Crystal & Space group & Theory & B$_0$ [GPa] \\
\hline
trigonal NaCuSi$_3$S$_7$ & P3$_1$ & DFT (r2SCAN) & 39 \\